DFT results

hydroxylated α-Al2O3(0001) slab carrying 15.3 bridging OH groups per square nanometer of surface, C atom (in C4H12NSi; bonded to 3 H and C; one of 3 alike) of the adsorbed product of the step O-H* + SiH2(NHtBu)2 → O-SiH2(NHtBu)* + tBuNH2, coverage 0.73 per nm² / r2SCAN ΔSCF on r2SCAN+rVV10 geometries (remark: its lab check passed, but had no case like this; the product may have lower forms) / C 1s core-electron binding energy (CEBE) from the adsorbate-free substrate's vacuum level on a scale anchored to one measured line: 289.47 eV
OH-terminated α-cristobalite SiO2(101) bearing 4.9 single Si–OH groups per square nanometer, C atom (in a molecule with no bond to the surface; bonded to 4 C; one of 2 alike) of intact adsorbed 2,2,6,6-tetramethyl-3,5-heptanedione (enol), coverage 0.61 per nm² / HSE06 ΔSCF on r2SCAN+rVV10 geometries (remark: its lab check passed, but had no case like this) / C 1s core-electron binding energy (CEBE) from the adsorbate-free substrate's vacuum level on a scale anchored to one measured line: 291.15 eV
clean Ru(0001), C atom (in C4H12N2Ti; bonded to 3 H and N; one of 4 alike) of the adsorbed product of the step Ti(NMe2)3* → Ti(NMe2)2* + NMe2* (earlier: Ti(NMe2)4 dissociates at its bond to NMe2), coverage 0.99 per nm² / r2SCAN ΔSCF on r2SCAN+rVV10 geometries (remark: its lab check passed, but had no case like this; the product may have lower forms) / C 1s core-electron binding energy (CEBE) from E_F on a scale anchored to one measured line: 285.40 eV
bare amorphous InGaZnO4, C atom (in C5H5Mg; bonded to H and 2 C) of reacted MgCp2 (split into C5H5Mg (on O and Zn) and C5H5 (on In)), coverage 0.86 per nm² / PBEsol ΔSCF on r2SCAN+rVV10 geometries (remark: its lab check passed, but had no case like this; one small patch, and a learned potential made the glass; other products may be lower) / C 1s core-electron binding energy (CEBE) from the adsorbate-free substrate's vacuum level on a scale anchored to one measured line: 289.90 eV
ZrO2(-111) (monoclinic, hydroxylated, bridging OH at 4.5 nm⁻²), C atom (in C3H7Cl2Si; bonded to 3 H and C) of reacted Si(nPr)Cl3 (split into C3H7Cl2Si (on O and Zr) and Cl (on Zr)), coverage 0.75 per nm² / HSE06 ΔSCF on r2SCAN+rVV10 geometries (remark: its lab check passed, but had no case like this; other products may be lower) / C 1s core-electron binding energy (CEBE) from the adsorbate-free substrate's vacuum level on a scale anchored to one measured line: 289.21 eV
bare Rh(111), C atom (bonded to 2 H, O and C) of intact adsorbed EtOH, coverage 1.01 per nm² / r2SCAN ΔSCF on r2SCAN+rVV10 geometries / C 1s core-electron binding energy (CEBE) from E_F on a scale anchored to one measured line: 286.22 eV
silicon (100) surface in the 2×1 reconstruction with one hydrogen atom bonded to each dimer atom, C atom (in C2H6N; bonded to 3 H and N; one of 2 alike) of reacted Sn(NMe2)4 (split into C6H18N3Sn (on Si) and C2H6N (on Si)), coverage 0.85 per nm² / PBEsol ΔSCF on r2SCAN+rVV10 geometries (remark: its lab check passed, but had no case like this; other products may be lower) / C 1s core-electron binding energy (CEBE) from the adsorbate-free substrate's vacuum level on a scale anchored to one measured line: 289.71 eV
β-Si3N4(0001) with 6.0 NH2 and 6.0 NH per nm², C atom (in C4H12NSi; bonded to 3 H and C; one of 2 alike) of the adsorbed product of the step N-H* + SiH2(NEt2)2 → N-SiH2(NEt2)* + HNEt2, coverage 0.67 per nm² / PBEsol ΔSCF on r2SCAN+rVV10 geometries (remark: its lab check passed, but had no case like this; the product may have lower forms) / C 1s core-electron binding energy (CEBE) from the adsorbate-free substrate's vacuum level on a scale anchored to one measured line: 289.30 eV
gaseous N,N'-diisopropyl-N'',N''-dimethylguanidine (Hguan), C atom (bonded to 3 N), isolated molecule / RPBE ΔSCF on r2SCAN+rVV10 geometries / binding energy E_b of the carbon 1s level with respect to the vacuum level on a scale anchored to one measured peak: 292.02 eV / C 1s binding energy shift relative to C bonded to 4 H in gas-phase CH4: 1.18 eV
bare Ir(111), C atom (in C8H13Pt; bonded to 3 H and C) of the adsorbed product of the step Pt(MeCp)Me3 → Pt(MeCp)Me2* + Me*, coverage 0.98 per nm² / r2SCAN ΔSCF on r2SCAN+rVV10 geometries (remark: its lab check passed, but had no case like this; the product may have lower forms) / C 1s core-electron binding energy (CEBE) from E_F on a scale anchored to one measured line: 284.39 eV
bare, unpassivated (-111) surface of the monoclinic polymorph of HfO2, C atom (bonded to 2 H, C and Al; C-C 1.54 Å, C-Al 2.00 Å) of intact adsorbed AlEt3, coverage 0.76 per nm² / r2SCAN ΔSCF on r2SCAN+rVV10 geometries (remark: its lab check passed, but had no case like this) / C 1s core-electron binding energy (CEBE) from the adsorbate-free substrate's vacuum level on a scale anchored to one measured line: 288.59 eV
clean W(110), C atom (bonded to H, N and C) of intact adsorbed pyridine, coverage 0.88 per nm² / r2SCAN ΔSCF on r2SCAN+rVV10 geometries (remark: its lab check passed, but had no case like this) / C 1s core-electron binding energy (CEBE) from E_F on a scale anchored to one measured line: 285.17 eV
clean Mo(110), C atom (in C10H9ClHf; bonded to H, 2 C and Hf; one of 7 alike) of reacted HfCp2Cl2 (split into C10H9ClHf (on Mo), H (on Mo) and Cl (on Mo)), coverage 0.89 per nm² / PBEsol ΔSCF on r2SCAN+rVV10 geometries (remark: its lab check passed, but had no case like this; other products may be lower) / C 1s core-electron binding energy (CEBE) from E_F on a scale anchored to one measured line: 285.05 eV
clean (110)-oriented RuAl surface, C atom (bonded to H, 2 C and Ru, and to Ru of the surface; one of 2 alike) of intact adsorbed (benzene)(1,3-cyclohexadiene)ruthenium, coverage 1.00 per nm² / r2SCAN ΔSCF on r2SCAN+rVV10 geometries (remark: its lab check passed, but had no case like this; partly dissociated, with a bond stretched by over 18%; at best metastable, as a reacted form is lower) / C 1s core-electron binding energy (CEBE) from E_F on a scale anchored to one measured line: 285.02 eV
(3NH2 + NH3)/AlN(0001) with one adsorbate on each top-layer Al, C atom (bonded to 3 H and Al; one of 2 alike) of intact adsorbed AlMe2Cl, coverage 1.00 per nm² / r2SCAN ΔSCF on r2SCAN+rVV10 geometries (remark: its lab check passed, but had no case like this; the slab has an unscreened polarization field; the slab's own field lowers the top's lines by roughly 0.55 eV against the substrate's) / C 1s core-electron binding energy (CEBE) from the adsorbate-free substrate's vacuum level on a scale anchored to one measured line: 287.07 eV
bare CoSi2(111) slab whose topmost trilayer is Si–Co–Si, C atom (in C2H6ClSi; bonded to 3 H and Si; one of 2 alike) of reacted SiMe2Cl2 (split into C2H6ClSi (on Co) and Cl (on Co and Si)), coverage 0.91 per nm² / PBEsol ΔSCF on r2SCAN+rVV10 geometries (remark: its lab check passed, but had no case like this; other products may be lower) / C 1s core-electron binding energy (CEBE) from E_F on a scale anchored to one measured line: 283.19 eV